DFT results

HfO2(-111) (monoclinic, clean surface), ordered monolayer of the thiol C10H5F17S (R-SH → RS* + H*, R = 1H,1H,2H,2H-perfluorodecyl, H* on a surface anion) by rev-vdW-DF2 (remark: this kind of calculation missed its lab check; at one density or more, protons moved, so the layer isn't quite the equation's product) → packing density with the lowest energy per molecule (out of 2.29 and 3.44) 2.29 molecules/nm²
bare Cu2O(111), ordered monolayer of the carboxylic acid C12H24O2 (R-COOH → RCOO* + H*, R = undecyl, H* on a surface anion) by rev-vdW-DF2 (remark: this kind of calculation missed its lab check; a non-stoichiometric surface may be more stable; at one density or more, not every molecule is bonded to the surface; at one density or more, protons moved, so the layer isn't quite the equation's product; at one density or more, includes a rearrangement of the surface) → packing density with the lowest energy per molecule (out of 3.23 and 4.84) 3.23 molecules/nm²
clean copper (111) surface, ordered monolayer of the phosphonic acid C10H6F17O3P (R-PO(OH)2 → RPO3* + H2, R = 1H,1H,2H,2H-perfluorodecyl) by optB88-vdW on rev-vdW-DF2 geometries (remark: this kind of calculation missed its lab check) → packing density with the lowest energy per molecule (out of 2.6, 3.04 and 3.64) 3.64 molecules/nm²
bare monoclinic WO3(001), ordered monolayer of the thiol C10H5F17S (R-SH → RS* + H*, R = 1H,1H,2H,2H-perfluorodecyl, H* on a surface anion) by r²SCAN+rVV10 on rev-vdW-DF2 geometries (remark: this kind of calculation missed its lab check; at one density or more, protons moved, so the layer isn't quite the equation's product) → packing density with the lowest energy per molecule (out of 1.84 and 3.69) 1.84 molecules/nm²
bare (0001) surface of α-Al2O3, ordered monolayer of the phosphonic acid C2H7O3P (R-PO(OH)2 → RPO3H* + H*, R = ethyl, H* on a surface anion) by rev-vdW-DF2 (remark: this kind of calculation missed its lab check; at one density or more, protons moved, so the layer isn't quite the equation's product; at one density or more, includes a rearrangement of the surface) → packing density with the lowest energy per molecule (out of 2.56, 3.41 and 5.11) 2.56 molecules/nm²
bare Mo(110), ordered monolayer of the amine C10H6F17N (R-NH2 → RNH2*, R = 1H,1H,2H,2H-perfluorodecyl) by r²SCAN+rVV10 on rev-vdW-DF2 geometries (remark: this kind of calculation missed its lab check) → packing density with the lowest energy per molecule (out of 2.38, 2.86 and 3.58) 2.38 molecules/nm²